Simulation summary

With optB88-vdW, we obtain for the point defect Ga_Si (site 1 of 2) in rhombohedral Sr3LaSi8 (R32, #155) (sublattice concentration 1/16) (remark: doubtful: it includes the strain energy of another functional's geometry) a substitution energy of -0.32 eV. Calculations on a two-dimensional crystal of orthorhombic CoCrS2Br2 (Pmm2, #25) (2 ML) with rev-vdW-DF2 yield a highest spin magnetic moment among all atomic sites of 2.765 μ_B. Calculations on the (100) surface plane of orthorhombic gallium(III) sulfide (Ga2S3) (Imm2, #44) (thickness t = 3.6 Å) with DFT (LDA) yield an average nearest-neighbour interatomic distance of 2.198 Å, a height difference between the highest and lowest nuclei in the film of 2.559 Å and a shortest interatomic distance of 2.194 Å. Calculations on the point defect Sb_Mo in a sheet of molybdenum disulfide (MoS2) (sublattice concentration 1/12) with r2SCAN+D3(BJ)-ATM yield a work function Φ of 5.77 eV.